1. ordered Ba0.75Sr0.25O [Amm2]: HSE formation energy from the elements -2.57 eV/atom
2. Fe2Co2Ni [R3m]: GGA-PBEsol formation energy from the elements 0.05 eV/atom
3. Sc6PtSe2 [P-62m]: HSE (remark: doubtful: it includes the strain energy of another functional's geometry) formation energy from the elements -1.07 eV/atom
4. SmSeF [R-3m]: SOGGA (remark: doubtful: it includes the strain energy of another functional's geometry) formation energy from the elements -2.44 eV/atom
5. Al8GaSi [P1]: HSE formation energy from the elements 0.07 eV/atom
6. ZrIr2Au [P4/mmm]: PET-OMAD-S (machine-learned potential) formation energy from the elements -0.61 eV/atom
7. Ni4In2SnSb [Pm]: r²SCAN formation energy from the elements -0.12 eV/atom
8. Cd6Se5Te [P-3m1]: vdW-DF-cx (remark: doubtful: it includes the strain energy of another functional's geometry) formation energy from the elements -0.44 eV/atom
9. Cd2CrAl3O8 [R-3m]: HSE (remark: doubtful: it includes the strain energy of another functional's geometry) formation energy from the elements -2.45 eV/atom
10. BaIrGa2 [P63/mmc]: GGA-PBEsol formation energy from the elements -0.48 eV/atom
11. PbReF6 [R-3m]: r²SCAN formation energy from the elements -2.43 eV/atom
12. AuSn4Sb [R-3m]: GGA-PBEsol formation energy from the elements -0.03 eV/atom
13. Ba3Ta2O3S4 [P63]: HSE formation energy from the elements -2.29 eV/atom
14. CsClF [I4/mmm]: GGA-PBEsol formation energy from the elements -1.89 eV/atom
15. PdPtAuZn [I4/mmm]: GGA-PBEsol formation energy from the elements -0.32 eV/atom
16. MgMnF6 [P312]: WC formation energy from the elements -2.74 eV/atom
17. Co4Ge [C2/c]: GGA-PBEsol formation energy from the elements -0.05 eV/atom
18. La2NiP [Pnma]: optB88-vdW (remark: doubtful: it includes the strain energy of another functional's geometry) formation energy from the elements -0.94 eV/atom
19. PtTaS2Se2 [C2/m]: RPA@r2SCAN formation energy from the elements -0.64 eV/atom
20. NbTiN [P4/nmm]: GGA-PBEsol formation energy from the elements -0.97 eV/atom
21. Ti3SSe5 [Cm]: r2SCAN+D3(BJ) formation energy from the elements -1.35 eV/atom
22. CeNiMg3Al [Cmcm]: r²SCAN (remark: doubtful) formation energy from the elements -0.12 eV/atom
23. Sr6Ga2O [Fm-3m]: vdW-DF formation energy from the elements -0.90 eV/atom
24. Ba2CoZnSe6 [Fm-3m]: r²SCAN formation energy from the elements -0.92 eV/atom